Computed values

r²SCAN+rVV10 gives the noncentrosymmetric orthorhombic Pca2₁ polymorph of Hf0.5Zr0.5O2 ((111) film at -1% biaxial strain, one quasi-random Hf16Zr16O64 cell, uniform polarization reversal with the polar and spacer layers swapping roles) a mean travel of the anions relative to the cations of 0.587 Å and an effective charge of an anion over its travel of -1.96 e.

HSE06 ΔSCF on r²SCAN+rVV10 geometries gives a Si atom (in F3Si; bonded to 3 F, and to N of the surface) of reacted SiF4 (split into F3Si (on N) and F (on Si)) on amorphous Si3N4 with 4.3 NH2 and 4.3 NH per nm² (coverage 0.86 per nm²) (remark: its lab check passed, but had no case like this; one small patch, and a learned potential made the glass; the surface is metastable, as it has a lower form; other products may be lower) a core-level Si 2p3/2 binding energy (from the vacuum level of the adsorbate-free surface, calibrated to one measured line) of 108.00 eV and a core-level Si 2p3/2 binding-energy shift (relative to the substrate's own line) of 2.73 eV.